Sn$_2$Ir$_2$Mg, (10$\bar{1}$0)-oriented film, ≈12-Å-thick layer with the outermost Ir substituted by Pt, indices in the ordered crystal's lattice basis by mTASK => density of states within about 0.2 eV of the Fermi level 0.342 states/eV per atom
HfNiP [P63/mmc], (11-20) surface, 7.4 Å film by DFT (r2SCAN) => work function 4.1 eV
Al$_2$In$_4$N$_3$P$_3$ [Cm], Se replacing P (Se$_{P}$) (next to 2 Al and 2 In), 1-in-9 replacement by DFT (r2SCAN) => density of states within about 0.4 eV of the Fermi level 0.070 states/eV per atom
zinc diarsenide(001) [P4$_3$2$_1$2], 9.7 Å slab by MS0 => ionization potential 4.9 eV